With r2SCAN, we obtain for tetragonal RbCsF$_2$ (P4/mmm, tetragonal) (remark: doubtful) a reciprocal of the direction-averaged inverse hole effective mass of 2.906 mₑ. Calculations on MgHgZnS3 (P3m1) with HLE17 yield a reciprocal of the direction-averaged inverse hole effective mass of 0.589 mₑ. With TASK, we obtain for SrCd2O3 (Immm) a reciprocal of the direction-averaged inverse hole effective mass of 1.118 mₑ. Calculations on trigonal GeScSbSe (P3m1, trigonal) with rVV10 (remark: doubtful: the gap is so narrow that the bands may be inverted) yield a reciprocal of the direction-averaged inverse hole effective mass of 0.982 mₑ. With LDA, we obtain for monoclinic BiMgS$_2$Br (C2/m, monoclinic) (remark: doubtful) a reciprocal of the direction-averaged inverse hole effective mass of 1.088 mₑ. Calculations on monoclinic HgZr$_2$I$_2$Br$_2$ (C2/m, monoclinic) with PBEsol yield a reciprocal of the direction-averaged inverse hole effective mass of 0.958 mₑ, a G$_{VRH}$ of 8.86 GPa, a Hill Young's modulus E$_H$ of 22.20 GPa, a ν$_H$ of 0.252 and an isotropic aggregate V$_P$ of 2.107 km/s. Calculations on monoclinic ScBrI$_2$ (P2$_1$/m, monoclinic) with PBEsol yield a reciprocal of the direction-averaged inverse hole effective mass of 0.479 mₑ, a G$_{VRH}$ of 6.35 GPa, a Hill Young's modulus E$_H$ of 15.40 GPa, a ν$_H$ of 0.213 and an isotropic aggregate V$_P$ of 2.040 km/s. With HISS, we obtain for tetragonal ScSbO$_4$ (I4$_1$/a, tetragonal) (remark: doubtful) a reciprocal of the direction-averaged inverse hole effective mass of 3.006 mₑ.